| Compound | Theory | Distance to the nearest Co atom (at the step's foot) [Å] | Bader charge (at the step's foot) [e] | Magnitude of its Hirshfeld spin moment (at the step's foot) [μB] |
|---|---|---|---|---|
| a single Ru adatom at an A step (with a square microfacet) of fcc Co(111) | RPBE | 2.46 | -0.18 | 1.88 |